GLLB-SC predicts that ordered Ga₀.₇₅Al₀.₂₅P [Amm2] (pressurized to 1.5 GPa) has an orientationally averaged effective hole mass (harmonic average) of 0.275 m_0. PBEsol+D3(BJ) predicts that PbSi₂C₃ [Imm2] has an orientationally averaged effective hole mass (harmonic average) of 0.843 m_0. vdW-DF2 gives ScLuO₃ [R3̄c] an orientationally averaged effective hole mass (harmonic average) of 0.800 m_0. PBE predicts that Al₂GaP₂As [P3m1] ((101̄0)-plane biaxial strain: +1.5%) has an orientationally averaged effective hole mass (harmonic average) of 0.201 m_0, a strain energy of 4.572 meV per atom and a mean in-plane stress (negative in compression) of 2.261 GPa. PBEsol predicts that Y₃LuSi₆N₈O₆ [Cm] has an orientationally averaged effective hole mass (harmonic average) of 1.481 m_0. Measurements on NaBr (Fm-3m) find a melting point of 750 °C. r2SCAN gives rock-salt NaBr [Fm-3m] an orientationally averaged effective hole mass (harmonic average) of 1.041 m_0 and a melting temperature of 966.3 K. r2SCAN gives a two-dimensional crystal of ordered Sn₃Mg₀.₅Zn₀.₅O₄ an orientationally averaged effective hole mass (harmonic average) of 6.087 m_0. GLLB-SC gives ordered Ge₁.₅Si₁.₅N₄ [Cc] ((001)-plane biaxial strain: +2%) (remark: doubtful) an orientationally averaged effective hole mass (harmonic average) of 1.429 m_0. PBEsol gives ordered Ge₀.₅Si₀.₅O₂ [Cmmm] an orientationally averaged effective hole mass (harmonic average) of 1.246 m_0. PBE gives defect chalcopyrite ZnGa2Se4 [I-4] (+3% biaxial strain in the (001) plane, other dimensions held) an orientationally averaged effective hole mass (harmonic average) of 0.374 m_0, a strain energy of 9.758 meV per atom and a mean in-plane stress (negative in compression) of 2.087 GPa. PBEsol predicts that Y3AlO6 [R3] (-3.6% uniaxial strain along [11-20]) (remark: doubtful) has an orientationally averaged effective hole mass (harmonic average) of 2.155 m_0. PBE gives GeSi7C8 [P3m1] an orientationally averaged effective hole mass (harmonic average) of 0.619 m_0. LDA predicts that PbCd5S2Se4 [Cm] (-0.75% uniaxial strain along [010]) (remark: doubtful) has an orientationally averaged effective hole mass (harmonic average) of 1.017 m_0. PBE predicts that GaAl₅As₆ [Pmm2] (+3% (001) biaxial strain, out-of-plane dimension fixed) has an orientationally averaged effective hole mass (harmonic average) of 0.156 m_0, a strain energy of 18.53 meV per atom and a mean in-plane stress (negative in compression) of 3.974 GPa. vdW-DF-cx predicts that ferroelectric LiTaO3 [R3c] (-2.4% biaxial strain in the (11-20) plane) (remark: doubtful) has an orientationally averaged effective hole mass (harmonic average) of 2.086 m_0. PBEsol predicts that ScAgSe2 [P212121] (on the lattice of LuAgSe2) has an orientationally averaged effective hole mass (harmonic average) of 0.477 m_0.